DFT results

When ScTiN2 in P-3m1 is calculated with DFT-PBEsol, the E_f is -2.03 eV atom⁻¹.

We ran DFT-PBEsol on Fe3NiN in Pm-3m and found that its average volume per atom is 10.3 Å3/atom.

When rock-salt ZrN in Fm-3m (+1.5% uniaxial strain along [001], other dimensions held) is calculated with optB88-vdW, the density of electronic states g(E) within roughly 0.2 eV on either side of the Fermi level is 0.345 states/eV per atom, the mean Fermi velocity ⟨v_F⟩ is 9.884 10⁵ m/s, the total energy per atom referenced to zero strain is 4.456 meV/atom and the uniaxial tensile stress (negative in compression) is 7.357 GPa.

When Ga8SeS7 in #156 is calculated with PBE+D3(BJ) (remark: doubtful), the average electron effective mass is 0.64 mₑ.

We ran HSE06@PBE on BaSrHf2O6 in #123 (P4/mmm ordered phase, 33% dissimilar pairs) and found that its computed E_gap is 5.44 eV.

When SrTi2HfO6 in R32 is calculated with DFT-PBE, the net spin moment is 0.16 μB per atom.

We ran MACE-MPA-0 (machine-learned potential) on HfTa3C2P2 in #156 and found that its Voigt–Reuss–Hill shear modulus is 96.61 GPa, its Hill-averaged Young's modulus is 254.0 GPa, its C11 is 351.1 GPa, its C12 is 141.7 GPa, its C13 is 175.2 GPa and its C33 is 375.2 GPa.

When Cs2AgBiIBr5 in #107 is calculated with SCAN, the harmonic average of the effective mass of holes over crystal directions is 0.314 mₑ.

When GaAl2PAs2 in #119 (at 2 gigapascals) is calculated with HSE06@PBE, the computed E_gap is 2.01 eV.

When stannite-type Cu2HgSiTe4 (under uniaxial strain of +1.5% in the [110] direction) is calculated with DFT-PBE, the total energy per atom referenced to zero strain is 0.954 meV/atom.

We ran DFT-PBEsol on Re3Fe3Pt2 in #38 (under uniaxial strain of -4.5% in the [001] direction) and found that its net spin moment is 0.40 μB per atom.

When Cu2TeSe in P-6m2 (-3% biaxial strain in the (0001) plane, other dimensions held) is calculated with revPBE (remark: without LO-TO splitting), the top zone-centre optical mode is 175 1/cm.

Experiment gives Ba2PbO4 (I4/mmm) a density of 7.34 g/cm³ (tetragonal). We ran DFT-PBEsol on Ruddlesden-Popper barium orthoplumbate (remark: doubtful) and found that its mass per unit volume is 7.316 g/cc.

We ran WC on In2GaAs3 in #44 (remark: doubtful: it includes the strain energy of another functional's geometry) and found that its E_f is -0.23 eV atom⁻¹.

When Fe2CoMn in #160 is calculated with DFT-PBE (remark: doubtful), the net spin moment is 0.92 μB per atom.

We ran rev-vdW-DF2 on LaNi2Si2 in I4/mmm and found that its computed E_gap is 0.00 eV.